Formula, Symmetry, Functional, Result
YbAuZn, Pnma, r2SCAN meta-GGA, stiffness coefficient c44 31.2 GPa; stiffness coefficient c55 18.3 GPa; stiffness coefficient c66 16.3 GPa
Gd2Mn3Sb4S12, P-1, r2SCAN meta-GGA, stiffness coefficient c24 2.3 GPa; stiffness coefficient c25 -5.1 GPa; stiffness coefficient c26 -5.5 GPa; stiffness coefficient c34 1.9 GPa; stiffness coefficient c35 -4.1 GPa; stiffness coefficient c36 -2.9 GPa
Sc6BTe5, C2/m, r2SCAN meta-GGA, stiffness coefficient c11 111 GPa; stiffness coefficient c12 34.6 GPa; stiffness coefficient c13 37.7 GPa; stiffness coefficient c22 104 GPa; stiffness coefficient c23 35.5 GPa; stiffness coefficient c33 110 GPa
Sc2SeS, R-3m, r2SCAN meta-GGA, stiffness coefficient c11 158 GPa; stiffness coefficient c12 59.7 GPa; stiffness coefficient c13 66.8 GPa; stiffness coefficient c33 158 GPa; stiffness coefficient c44 72.7 GPa; stiffness coefficient c14 28.9 GPa
Sr3PtIn3Ge2, P-62m, r2SCAN meta-GGA, stiffness coefficient c11 93.9 GPa; stiffness coefficient c12 28.4 GPa; stiffness coefficient c13 41.1 GPa; stiffness coefficient c33 104 GPa; stiffness coefficient c44 49.2 GPa
Sc5HfIn6, Immm, r2SCAN meta-GGA, stiffness coefficient c44 65.0 GPa; stiffness coefficient c55 37.8 GPa; stiffness coefficient c66 64.7 GPa
Ba2Co(BO3)2, C2/m, r²SCAN+U, stiffness coefficient c44 38.8 GPa; stiffness coefficient c55 18.4 GPa; stiffness coefficient c66 26.3 GPa; stiffness coefficient c15 8.4 GPa; stiffness coefficient c25 3.9 GPa; stiffness coefficient c35 20.8 GPa
C7H7N5O2S, P-1, r²SCAN+rVV10, stiffness coefficient c11 23.8 GPa; stiffness coefficient c12 5.0 GPa; stiffness coefficient c13 8.6 GPa; stiffness coefficient c22 35.9 GPa; stiffness coefficient c23 3.1 GPa; stiffness coefficient c33 24.5 GPa
C12H16NiO2S8, P-1, r²SCAN+rVV10, stiffness coefficient c24 -6.5 GPa; stiffness coefficient c25 4.4 GPa; stiffness coefficient c26 -4.5 GPa; stiffness coefficient c34 -2.5 GPa; stiffness coefficient c35 -1.3 GPa; stiffness coefficient c36 -1.5 GPa
Ga4VO8, C2/m, r²SCAN+U, stiffness coefficient c11 217 GPa; stiffness coefficient c12 142 GPa; stiffness coefficient c13 118 GPa; stiffness coefficient c22 383 GPa; stiffness coefficient c23 105 GPa; stiffness coefficient c33 325 GPa
PtGaF6, P-1, r2SCAN meta-GGA, stiffness coefficient c44 50.1 GPa; stiffness coefficient c55 56.4 GPa; stiffness coefficient c66 33.0 GPa; stiffness coefficient c14 24.3 GPa; stiffness coefficient c15 -11.3 GPa; stiffness coefficient c16 4.3 GPa
Sc2PtP, Amm2, r2SCAN meta-GGA, stiffness coefficient c11 195 GPa; stiffness coefficient c12 98.4 GPa; stiffness coefficient c13 108 GPa; stiffness coefficient c22 188 GPa; stiffness coefficient c23 70.5 GPa; stiffness coefficient c33 223 GPa